DFT results

DFT (LDA) run on Co₃Au₃Sn₂ (R-3m) finished: net magnetic moment = 0.4 μB/atom
r2SCAN+rVV10 run on alpha′-NaV₂O₅, initialized as orthorhombic Pmn2_1 finished: net magnetic moment = 0.1 μB/atom